Computed values

r2SCAN+rVV10 run on Bi₂AlSe₂BrCl₄ [P1̄] finished: rigidity modulus = 13 GPa, Young's modulus (Y) = 33 GPa
r2SCAN+U run on Cr₃Ta₈O₂₄ [Pmm2] finished: rigidity modulus = 94 GPa, Young's modulus (Y) = 243 GPa
r2SCAN meta-GGA run on tetragonal Mn2B [I4/mcm] finished: rigidity modulus = 175 GPa, Young's modulus (Y) = 413 GPa
r2SCAN+rVV10 run on Cu₂ZnIn₂S₅ [Cm] finished: rigidity modulus = 28 GPa, Young's modulus (Y) = 74 GPa
r2SCAN+rVV10 run on Ba₂GeTe₂S₂ [P2₁/m] finished: rigidity modulus = 16 GPa, Young's modulus (Y) = 42 GPa
r2SCAN meta-GGA run on YThN₂ [P4/mmm] finished: rigidity modulus = 103 GPa, Young's modulus (Y) = 259 GPa
r2SCAN meta-GGA run on Ga2Si2O7 [P-1] finished: rigidity modulus = 72 GPa, Young's modulus (Y) = 185 GPa
r2SCAN+rVV10 run on SrHF₃ [Pnma] finished: rigidity modulus = 30 GPa, Young's modulus (Y) = 78 GPa
r2SCAN meta-GGA run on Sc₄CoRu₃ [I4/mmm] finished: rigidity modulus = 59 GPa, Young's modulus (Y) = 154 GPa
GGA-PBEsol run on ScV₂Al₄ [I4/mmm] finished: rigidity modulus = 88 GPa, Young's modulus (Y) = 214 GPa
r2SCAN meta-GGA run on Y₄Ni₃Ge [Pmm2] finished: rigidity modulus = 25 GPa, Young's modulus (Y) = 67 GPa
r2SCAN meta-GGA run on Ag₂Au₇ [P3̄1m] finished: rigidity modulus = 23 GPa, Young's modulus (Y) = 65 GPa
r2SCAN meta-GGA run on La₂Pt₄Al₃ [Cmce] finished: rigidity modulus = 40 GPa, Young's modulus (Y) = 109 GPa
r2SCAN meta-GGA run on Y₆IrHg₅ [Immm] finished: rigidity modulus = 33 GPa, Young's modulus (Y) = 86 GPa
r2SCAN meta-GGA run on Rh₄GaGe₃ [R3] finished: rigidity modulus = 59 GPa, Young's modulus (Y) = 156 GPa
r2SCAN meta-GGA run on Sc5SbSe5 [Cm] finished: rigidity modulus = 46 GPa, Young's modulus (Y) = 112 GPa
r2SCAN+U run on K2Cu3Ge5O14 [P-1] finished: rigidity modulus = 34 GPa, Young's modulus (Y) = 87 GPa
r2SCAN meta-GGA run on Y3VO6 [Cmc21] finished: rigidity modulus = 63 GPa, Young's modulus (Y) = 165 GPa
r2SCAN+rVV10 run on MgHgCd₂Te₄ [I4̄2m] finished: rigidity modulus = 13 GPa, Young's modulus (Y) = 36 GPa
r2SCAN+rVV10 run on La₃GaO [Pm3̄m] finished: rigidity modulus = 40 GPa, Young's modulus (Y) = 102 GPa
r2SCAN+U run on Ca6MnAl(BO3)6 [P-1] finished: rigidity modulus = 44 GPa, Young's modulus (Y) = 114 GPa
r2SCAN meta-GGA run on Zn4OSe3 [P-43m] finished: rigidity modulus = 31 GPa, Young's modulus (Y) = 83 GPa
r2SCAN+rVV10 run on SrY2Se4 [Pnma] finished: rigidity modulus = 29 GPa, Young's modulus (Y) = 74 GPa
r2SCAN meta-GGA run on YCo₃Ni₂ [Cmmm] finished: rigidity modulus = 65 GPa, Young's modulus (Y) = 171 GPa